{"formula": "rhombohedral In₂O₃", "case": "gallium incorporated on the indium sublattice (GaIn), sublattice concentration 1/12", "xc": "r²SCAN", "substitution energy [eV]": -0.24}
{"formula": "trigonal In₅AlN₆", "sg": "P3m1, trigonal", "case": "carbon incorporated on the nitrogen sublattice (CN) (site 1 of 6), sublattice concentration 1/18", "xc": "r²SCAN", "substitution energy [eV]": 3.24}
{"formula": "3C-SiC", "sg": "F4̄3m, cubic", "case": "indium incorporated on the silicon sublattice (InSi), sublattice concentration 1/16", "xc": "r²SCAN", "remark": "doubtful: it includes the strain energy of another functional's geometry", "substitution energy [eV]": 4.40}
{"formula": "trigonal VSiC₂", "sg": "P3m1, trigonal", "case": "indium incorporated on the silicon sublattice (In_Si) (site 2 of 2), sublattice concentration 1/8", "xc": "r²SCAN", "substitution energy [eV]": 2.99}